Calculated properties

Zr3S2Se4, sheet | PBEsol | valence band maximum below the vacuum level 5.70 eV
CdMg3O4, sheet | PBEsol (remark: doubtful) | valence band maximum below the vacuum level 4.93 eV
AgCrP2Se6, sheet | LDA | valence band maximum below the vacuum level 5.45 eV
AlAuSe2, nanosheet, biaxially strained in plane by +0.75% | PBE0@PBE (remark: doubtful) | valence band maximum below the vacuum level 6.13 eV
Mo3WSSe7, nanosheet, biaxially strained in plane by -2% | PBE+SOC (remark: doubtful) | valence band maximum below the vacuum level 5.21 eV
molybdenum disulfide (MoS2), nanosheet | HSE06 | valence band maximum below the vacuum level 6.31 eV
In4Te2SeS, nanosheet | LDA | valence band maximum below the vacuum level 5.83 eV
germanium selenide (GeSe), nanosheet, +1.5% uniaxial strain along the shortest lattice vector | PBE | valence band maximum below the vacuum level 4.59 eV